Crystal  System  Method  Remark  ¹³⁹La isotropic hyperfine coupling constant [MHz]  Lanthanum-139 axial hyperfine parameter b (with A∥ = a + 2b) [MHz]
hexagonal La2O3  substitutional Sc on the La site (Sc_{La}), charge -1, spin 1/2, about Cs symmetry, nucleus: La with 7 O at 2.34 to 2.84 Å, with the most spin  PBEsol on HSE06 geometries  hardly checked against measurements for such a metal; the cell is far too small for this state; the orbital term is left out, and may be large; the isotropic part lacks core polarization  16.4  5.23
hafnon (HfSiO4)  O vacancy defect next to substitutional La on the Hf site (Vac_{O}–La_{Hf}), charge 0, spin 1/2, about Cs symmetry, nucleus: La with 7 O at 2.30 to 2.46 Å, part of the defect, 3.57 Å from the atom with the most spin  DD-PBE0 on HSE06 geometries  this charge is never the stable one; the isotropic part lacks core polarization  116  28.8